DFT (PBEsol) predicts that zircon-type ZrSiO4 (+1.5% uniaxial strain along [001], other dimensions held) has an average nearest-neighbor distance of 1.723 angstrom, a distance from zirconium to the closest atom in its first coordination shell of 2.131 angstrom and a maximum distance from Zr to its first-shell neighbors of 2.293 angstrom.
DFT (PBEsol) gives ReO3-type WO3 (-1.5% uniaxial strain along [110], other dimensions held) an average nearest-neighbor distance of 1.890 angstrom, a distance from tungsten to the closest atom in its first coordination shell of 1.886 angstrom and a maximum distance from W to its first-shell neighbors of 1.901 angstrom.
DFT (PBE) predicts that L10 AuAg in P4/mmm (+3% uniaxial strain along [100], other dimensions held) has an average nearest-neighbor distance of 2.909 angstrom, a distance from gold to the closest atom in its first coordination shell of 2.909 angstrom and a maximum distance from Au to its first-shell neighbors of 2.997 angstrom.
r2SCAN meta-GGA gives ZnSnN2 in R3m (+2% biaxial strain in the (0001) plane, other dimensions held) an average nearest-neighbor distance of 2.062 angstrom, a distance from zinc to the closest atom in its first coordination shell of 2.069 angstrom and a maximum distance from Zn to its first-shell neighbors of 2.127 angstrom.